Computed values

TmRhGe (Pnma) by r2SCAN => ε_2^inter(3 eV) 12, ε_2^inter(5 eV) 7.9
Ti3WRh2 (P4/mmm) by r2SCAN => ε_2^inter(3 eV) 18, ε_2^inter(5 eV) 12
Pd6Cu2Al (Fmmm) by r2SCAN => ε_2^inter(3 eV) 9.7, ε_2^inter(5 eV) 5.4
Ba2Pt4CuZn3 (P-4m2) by r2SCAN => ε_2^inter(3 eV) 12, ε_2^inter(5 eV) 5.2
Sr2Pd3Sn2 (C2/m) by r2SCAN => ε_2^inter(3 eV) 10, ε_2^inter(5 eV) 4.2
CaRh2Al2 (P4/mbm) by r2SCAN => ε_2^inter(3 eV) 10, ε_2^inter(5 eV) 7.6
Ti3Ta2Mn3 (Immm) by r2SCAN => ε_2^inter(0.5 eV) 71, ε_2^inter(0.75 eV) 49, ε_2^inter(1 eV) 34, ε_2^inter(1.25 eV) 27, ε_2^inter(1.5 eV) 21, ε_2^inter(2 eV) 19
SrYZn2 (P4/mmm) by r2SCAN => ε_2^inter(0.5 eV) 28, ε_2^inter(0.75 eV) 31, ε_2^inter(1 eV) 29, ε_2^inter(1.25 eV) 22, ε_2^inter(1.5 eV) 18, ε_2^inter(2 eV) 14
Ca2CuZn (Amm2) by r2SCAN => ε_2^inter(0.5 eV) 69, ε_2^inter(0.75 eV) 44, ε_2^inter(1 eV) 19, ε_2^inter(1.25 eV) 19, ε_2^inter(1.5 eV) 12, ε_2^inter(2 eV) 7.7
Ba2Au4InSi3 (P-4m2) by r2SCAN => ε_2^inter(3 eV) 10, ε_2^inter(5 eV) 6.5
Sn3Bi2 (Immm) by r²SCAN+rVV10 => ε_2^inter(0.5 eV) 108, ε_2^inter(0.75 eV) 82, ε_2^inter(1 eV) 70, ε_2^inter(1.25 eV) 59, ε_2^inter(1.5 eV) 55, ε_2^inter(2 eV) 31
CaZn7Al5 (Imm2) by r2SCAN => ε_2^inter(3 eV) 14, ε_2^inter(5 eV) 2.8
Ca3InGa3 (C2/m) by r2SCAN => ε_2^inter(3 eV) 12, ε_2^inter(5 eV) 5.4
CsSn4O8 (I4/m) by r2SCAN => ε_2^inter(0.5 eV) 12, ε_2^inter(0.75 eV) 3.6, ε_2^inter(1 eV) 1.2, ε_2^inter(1.25 eV) 0.48, ε_2^inter(1.5 eV) 0.21, ε_2^inter(2 eV) 0.14
LaNiRhSbP (P4/nmm) by r2SCAN => ε_2^inter(3 eV) 14, ε_2^inter(5 eV) 8.3
Hf6BBi2 (P-62m) by r2SCAN => ε_2^inter(3 eV) 11, ε_2^inter(5 eV) 9.1
Ti2SiP3 (P-4m2) by r2SCAN => ε_2^inter(0.5 eV) 17, ε_2^inter(0.75 eV) 17, ε_2^inter(1 eV) 19, ε_2^inter(1.25 eV) 15, ε_2^inter(1.5 eV) 14, ε_2^inter(2 eV) 21
LaIrSn (P-62m) by r2SCAN => ε_2^inter(0.5 eV) 56, ε_2^inter(0.75 eV) 20, ε_2^inter(1 eV) 21, ε_2^inter(1.25 eV) 15, ε_2^inter(1.5 eV) 18, ε_2^inter(2 eV) 20
MgSn2 (Fddd) by r2SCAN => ε_2^inter(0.5 eV) 137, ε_2^inter(0.75 eV) 103, ε_2^inter(1 eV) 69, ε_2^inter(1.25 eV) 54, ε_2^inter(1.5 eV) 48, ε_2^inter(2 eV) 34
NdAuSb2 (P4/nmm) by r²SCAN+rVV10 => ε_2^inter(0.5 eV) 21, ε_2^inter(0.75 eV) 24, ε_2^inter(1 eV) 19, ε_2^inter(1.25 eV) 20, ε_2^inter(1.5 eV) 20, ε_2^inter(2 eV) 23
monoclinic 1T'-WTe2 by r²SCAN+rVV10 => ε_2^inter(3 eV) 11, ε_2^inter(5 eV) 13
Zr9Pd11 (I4/m) by r2SCAN => ε_2^inter(3 eV) 12, ε_2^inter(5 eV) 11
Zr6Bi2P (P-62m) by r2SCAN => ε_2^inter(3 eV) 13, ε_2^inter(5 eV) 7.7
Mg4HfIn5 (P4/mmm) by r2SCAN => ε_2^inter(0.5 eV) 112, ε_2^inter(0.75 eV) 72, ε_2^inter(1 eV) 58, ε_2^inter(1.25 eV) 44, ε_2^inter(1.5 eV) 32, ε_2^inter(2 eV) 24
Ba3LaAu2Ga6 (P6/mmm) by r2SCAN => ε_2^inter(0.5 eV) 38, ε_2^inter(0.75 eV) 28, ε_2^inter(1 eV) 29, ε_2^inter(1.25 eV) 27, ε_2^inter(1.5 eV) 19, ε_2^inter(2 eV) 11
Mg5Pd2ZnIn2 (P4/mbm) by r2SCAN => ε_2^inter(3 eV) 5.7, ε_2^inter(5 eV) 2.8
SrCaY2S4 (P2/m) by r2SCAN => ε_2^inter(3 eV) 0.61, ε_2^inter(5 eV) 3.2
CsCdBi (P4/nmm) by r²SCAN+rVV10 => ε_2^inter(3 eV) 12, ε_2^inter(5 eV) 4.8
YbCrMnP2 (I-4m2) by r2SCAN => ε_2^inter(3 eV) 14, ε_2^inter(5 eV) 8.3
MgPd5Bi (P4/mmm) by r2SCAN => ε_2^inter(0.5 eV) 26, ε_2^inter(0.75 eV) 29, ε_2^inter(1 eV) 53, ε_2^inter(1.25 eV) 34, ε_2^inter(1.5 eV) 32, ε_2^inter(2 eV) 22
Sn2GeAsP2 (Fmm2) by r2SCAN => ε_2^inter(0.5 eV) 37, ε_2^inter(0.75 eV) 18, ε_2^inter(1 eV) 7.0, ε_2^inter(1.25 eV) 4.1, ε_2^inter(1.5 eV) 6.0, ε_2^inter(2 eV) 18
Mn2CoPd (P4/mmm) by r2SCAN => ε_2^inter(3 eV) 15, ε_2^inter(5 eV) 8.6